Crystal & Space group & Method & Result \\
\hline
AlOCl & P4₂/nmc & r²SCAN & ion-clamped dielectric constant (r²SCAN) 2.86 \\
Zn₂InAlO₅ & P6₃mc & r²SCAN & elastic shear modulus 62 GPa; Young's modulus 166 GPa \\